RuNi [R-3m, no. 166], neutral Ni on the Ru site, supercell of 32 atoms, under ruthenium-rich conditions
functional: rSCAN
remark: doubtful: it includes the strain energy of another functional's geometry
formation energy: -0.62 eV

SnSi7 [P-43m, no. 215], neutral Si-site vacancy (next to 4 Si), supercell of 32 atoms, under silicon-rich conditions
functional: MACE-MPA-0 (machine-learned potential)
formation energy: 2.07 eV

FeSi-type cobalt monosilicide, neutral interstitial O atom, supercell of 32 atoms, under cobalt-rich conditions
functional: DFT-PBEsol
formation energy: 2.38 eV

LiCl [Immm], neutral Xe interstitial, under -2% of biaxial strain in the (110) plane, 32-atom cell, Li-rich
functional: PBEsol+D3(BJ)
remark: doubtful: it includes the strain energy of another functional's geometry
formation energy: 5.38 eV

CsRbTeBr6 [F-43m], neutral Rb vacancy, 36-atom cell, from the pure elements
functional: DFT-PBE
formation energy: 4.31 eV

Hf4ZrSe9Te [P3m1], neutral Se vacancy (site 5 of 9), 45-atom cell, from the pure elements
functional: DFT-PBEsol
remark: doubtful: it includes the strain energy of another functional's geometry
formation energy: 2.99 eV

matlockite-type barium hydride chloride, neutral H self-interstitial, relative to the pure elements, supercell of 24 atoms
functional: SevenNet-l3i5 (machine-learned potential)
formation energy: 0.94 eV

WMo3N4 [P-6m2, no. 187], neutral Mo-site vacancy (site 1 of 2), relative to the pure elements, supercell of 32 atoms
functional: vdW-DF
remark: doubtful: it includes the strain energy of another functional's geometry
formation energy: 0.03 eV

Ga6SbBi5 [Pmm2], neutral Ga vacancy (site 4 of 4), 24-atom cell, from the pure elements
functional: DFT (r2SCAN)
formation energy: 1.27 eV

Nb2W2Mo [I4/mmm], neutral W-on-Mo antisite, 25-atom cell, from the pure elements
functional: DFT (r2SCAN)
formation energy: 0.20 eV

LiAlSe2 [R-3m], neutral Al vacancy, 28-atom cell, from the pure elements
functional: SevenNet-0+D3(BJ) (machine-learned potential)
formation energy: 4.17 eV

TiCrC2 [R-3m, no. 166], neutral Cr-site vacancy, relative to the pure elements, supercell of 28 atoms
functional: PET-OMat-S (machine-learned potential)
formation energy: 4.40 eV

Ti2CSn MAX phase, neutral interstitial H atom, relative to the pure elements, supercell of 32 atoms
functional: MACE-MPA-0 (machine-learned potential)
formation energy: 0.21 eV

clausthalite (lead(II) selenide), neutral Pb self-interstitial, supercell of 32 atoms, under lead-rich conditions
functional: DFT-PBEsol
remark: doubtful
formation energy: 2.60 eV

InAlAsBi [Pm], neutral As interstitial, 32-atom cell, from the pure elements
functional: DFT-PBE
formation energy: 1.11 eV

15R-silicon carbide, neutral Si-site vacancy (site 2 of 5), supercell of 70 atoms, under silicon-rich conditions
functional: DFT (r2SCAN)
formation energy: 8.05 eV